4H-SiC, vacancy-S pair (VC–SC), 4H polytype, charge +1, spin 1/2, on the hexagonal site of C and the quasi-cubic site of C, about Cs symmetry, nucleus: Si with 2 C at 2.01 Å, 1 Si at 2.33 Å and 1 S at 2.44 Å, 2.66 Å from the atom with the most spin; r2SCAN on HSE06 geometries (remark: the isotropic part lacks core polarization); ²⁹Si isotropic hyperfine coupling constant 56.1 MHz; axial spin-dipolar term b of the ²⁹Si A-tensor (A∥ = a<sub>iso</sub> + 2b) -8.15 MHz
diamond cubic Si (space group Fd-3m), Be substitutional (BeSi), charge -1, spin 1/2, about Cs symmetry, nucleus: Si with 4 Si at 2.36 to 2.37 Å, 2.36 Å from the atom with the most spin, mean of 2 alike; DD-PBE0 on HSE06 geometries (remark: probably depends on the cell's size; the isotropic part lacks core polarization); ²⁹Si isotropic hyperfine coupling constant -0.61 MHz; axial spin-dipolar term b of the ²⁹Si A-tensor (A∥ = a<sub>iso</sub> + 2b) -2.57 MHz
zircon-type HfSiO<sub>4</sub>, Mn dopant on a Hf site (MnHf), charge +2, spin 5/2, about Cs symmetry, nucleus: Si with 4 O at 1.60 to 1.66 Å, 2.64 Å from the atom with the most spin; PBEsol on HSE06 geometries (remark: the isotropic part lacks core polarization); ²⁹Si isotropic hyperfine coupling constant -3.65 MHz; axial spin-dipolar term b of the ²⁹Si A-tensor (A∥ = a<sub>iso</sub> + 2b) -0.66 MHz
β-Si3N4 (space group P63/m), Si on N's site next to Ti on Si's site, charge 0, spin 1/2, on the N site with 3 Si at a mean 1.73 Å, about Cs symmetry, nucleus: Si with 3 N at 1.78 to 1.79 Å, 2.5 Å from the atom with the most spin; PBEsol on HSE06 geometries (remark: the isotropic part lacks core polarization); ²⁹Si isotropic hyperfine coupling constant 54.4 MHz; axial spin-dipolar term b of the ²⁹Si A-tensor (A∥ = a<sub>iso</sub> + 2b) 1.17 MHz